| formula | system | functional | remark | lattice constant along the armchair direction [angstrom] | lattice parameter in the zigzag direction [angstrom] | thickness from atomic positions (z_max − z_min) [angstrom] | polar displacement of the metal atoms along the armchair direction [angstrom] | in-plane dipole moment per unit area (2D polarization) [pC/m] | step in the planar-averaged electrostatic potential, upper vacuum minus lower [V] |
|---|---|---|---|---|---|---|---|---|---|
| 2D Pb2SeTe (SnS prototype), top Pb+Se, bottom Pb+Te | relaxed from a polar start | r2SCAN+rVV10 | not checked against measurements | 4.557 | 4.486 | 3.03 | 0.167 | 123 | 0.138 |